Calculated properties

formula & symmetry & case & theory & result \\
\hline
Cs2ThF6 & Immm & - & r2SCAN meta-GGA & phonon contribution to the Helmholtz free energy (T = 50 K) 34 meV atom⁻¹; phonon contribution to the Helmholtz free energy (T = 100 K) 29 meV atom⁻¹; phonon contribution to the Helmholtz free energy (T = 200 K) 8 meV atom⁻¹; phonon contribution to the Helmholtz free energy (T = 298 K) -23 meV atom⁻¹; phonon contribution to the Helmholtz free energy (T = 600 K) -160 meV atom⁻¹; phonon contribution to the Helmholtz free energy (T = 1000 K) -400 meV atom⁻¹ \\
SrMnPF & P4/nmm & calculated at 300 K & r2SCAN meta-GGA & phonon frequency at which cumulative κ_lat reaches 50% of the total 67 cm^-1; phonon frequency at which cumulative κ_lat reaches 90% of the total 153 cm^-1 \\